First-principles data

monoclinic hafnium dioxide, Ni atom occupying a Hf lattice site, most stable geometry for each charge state by HSE06 (remark: the supercell may bias an open shell's anisotropy; not checked against measurements) -> strain derivative of the defect formation energy, dE_f/dε, for biaxial tension in the (001) plane, q = -2, E$_{F}$ at the VBM -47 meV/%, slope of defect formation energy vs. tensile strain, uniaxial stress along [100], charge -2, Fermi level at the valence band edge -86 meV/%
monoclinic hafnium zirconate (HfZrO$_{4}$) (space group Pc, No. 7), N atom occupying an O lattice site adjacent to a F atom occupying an O lattice site, ordered phase of the alloy, minimum-energy defect configuration at each q by r²SCAN (remark: the supercell may bias an open shell's anisotropy; not checked against measurements) -> strain derivative of the defect formation energy, dE_f/dε, for biaxial tension in the (001) plane, q = -1, E$_{F}$ at the VBM -35 meV/%, slope of defect formation energy vs. tensile strain, uniaxial stress along [100], charge -1, Fermi level at the valence band edge 27 meV/%
β-trisilicon tetranitride, Os atom occupying a Si lattice site, most stable geometry for each charge state by DD-r²SCAN (remark: the supercell may bias an open shell's anisotropy; not checked against measurements) -> strain derivative of the defect formation energy, dE_f/dε, for biaxial tension in the (001) plane, q = -1, E$_{F}$ at the VBM -195 meV/%, lowest slope of formation energy vs. tensile strain among defect orientations, uniaxial stress along [100], charge -1, Fermi level at the valence band maximum -210 meV/%, formation energy change per unit tensile strain under [100] uniaxial stress, highest value over orientations, q = -1, E$_{F}$ at the valence band maximum 27 meV/%
theta-aluminium oxide, Mg atom occupying an Al lattice site, most stable geometry for each charge state by DD-r²SCAN (remark: the supercell may bias an open shell's anisotropy; not checked against measurements) -> strain derivative of the defect formation energy, dE_f/dε, for biaxial tension in the (001) plane, q = +1, E$_{F}$ at the VBM -152 meV/%, slope of defect formation energy vs. tensile strain, uniaxial stress along [100], charge +1, Fermi level at the valence band edge -32 meV/%
rutile germanium oxide (space group P4$_{2}$/mnm, No. 136), Zn atom occupying a Ge lattice site, most stable geometry for each charge state by DD-r²SCAN (remark: the supercell may bias an open shell's anisotropy; not checked against measurements) -> strain derivative of the defect formation energy, dE_f/dε, for biaxial tension in the (001) plane, q = -1, E$_{F}$ at the VBM -151 meV/%, slope of defect formation energy vs. tensile strain, uniaxial stress along [100], charge -1, Fermi level at the valence band edge -40 meV/%
hexagonal La2O3 (space group P-3m1), Al on La's site, in its lowest form at each charge by HSE06 (remark: the supercell may bias an open shell's anisotropy; unreliable, as a carrier is only weakly bound; not checked against measurements) -> strain derivative of the defect formation energy, dE_f/dε, for biaxial tension in the (001) plane, q = -1, E$_{F}$ at the VBM 148 meV/%, lowest slope of formation energy vs. tensile strain among defect orientations, uniaxial stress along [100], charge -1, Fermi level at the valence band maximum 13 meV/%, formation energy change per unit tensile strain under [100] uniaxial stress, highest value over orientations, q = -1, E$_{F}$ at the valence band maximum 31 meV/%
monoclinic zirconium oxide (space group P2$_{1}$/c, No. 14), Ru atom occupying a Zr lattice site, most stable geometry for each charge state by DD-r²SCAN (remark: the supercell may bias an open shell's anisotropy; not checked against measurements) -> strain derivative of the defect formation energy, dE_f/dε, for biaxial tension in the (001) plane, q = +1, E$_{F}$ at the VBM 170 meV/%, slope of defect formation energy vs. tensile strain, uniaxial stress along [100], charge +1, Fermi level at the valence band edge 48 meV/%
magnesia (MgO), Mg-site vacancy adjacent to a Li atom occupying a Mg lattice site, most stable geometry for each charge state by HSEsol (remark: the supercell may bias an open shell's anisotropy; not checked against measurements) -> minimum dE_f/dε over defect orientations for biaxial tensile strain in the (001) plane, q = -1, E$_{F}$ at the VBM -31 meV/%, upper bound over defect orientations of the formation energy change per unit tensile biaxial strain in the (001) plane, charge -1, Fermi level at VBM -20 meV/%, lowest slope of formation energy vs. tensile strain among defect orientations, uniaxial stress along [110], charge -1, Fermi level at the valence band maximum -18 meV/%, formation energy change per unit tensile strain under [110] uniaxial stress, highest value over orientations, q = -1, E$_{F}$ at the valence band maximum -1 meV/%
monoclinic indium gallium zinc oxide (InGaZnO$_{4}$) (space group P2/m, No. 10), Fe atom occupying a Ga lattice site, ordered cation distribution, stable (not metastable) configuration for each charge state by r²SCAN (remark: the supercell may bias an open shell's anisotropy; not checked against measurements) -> strain derivative of the defect formation energy, dE_f/dε, for biaxial tension in the (001) plane, q = +1, E$_{F}$ at the VBM 3 meV/%, slope of defect formation energy vs. tensile strain, uniaxial stress along [100], charge +1, Fermi level at the valence band edge -12 meV/%
alpha-quartz silicon dioxide (space group P3$_{2}$21, No. 154), O self-interstitial adjacent to a C atom occupying a Si lattice site, most stable geometry for each charge state by r²SCAN (remark: the supercell may bias an open shell's anisotropy; not checked against measurements) -> strain derivative of the defect formation energy, dE_f/dε, for biaxial tension in the (001) plane, q = +1, E$_{F}$ at the VBM 18 meV/%, lowest slope of formation energy vs. tensile strain among defect orientations, uniaxial stress along [100], charge +1, Fermi level at the valence band maximum -23 meV/%, formation energy change per unit tensile strain under [100] uniaxial stress, highest value over orientations, q = +1, E$_{F}$ at the valence band maximum 66 meV/%
bixbyite In2O3 (space group Ia-3), Co on In's site, in its lowest form at each charge by HSE06 (remark: the supercell may bias an open shell's anisotropy; not checked against measurements) -> min. slope of formation energy vs. (001) biaxial tensile strain across orientational variants of the defect, charge 0 79 meV/%, biaxial strain coefficient of the defect formation energy ((001) plane, tensile positive), highest value over all orientations, charge state 0 93 meV/%, strain derivative of the defect formation energy for uniaxial stress along [110] (tensile strain positive), charge state 0, minimum over defect orientations 19 meV/%, maximum ∂E$_{form}$/∂ε over orientations, uniaxial tension along [110] with lateral relaxation, charge state 0 41 meV/%
anatase TiO2 (space group I41/amd), vanadium (V, which isn't a vacancy) on Ti's site, in its lowest form at each charge by DD-r²SCAN (remark: the supercell may bias an open shell's anisotropy; not checked against measurements) -> slope of the defect formation energy versus biaxial strain in the (001) plane (tensile positive) for charge state 0 9 meV/%, strain derivative of the defect formation energy for uniaxial stress along [100] (tensile strain positive), charge state 0, minimum over defect orientations -18 meV/%, maximum ∂E$_{form}$/∂ε over orientations, uniaxial tension along [100] with lateral relaxation, charge state 0 25 meV/%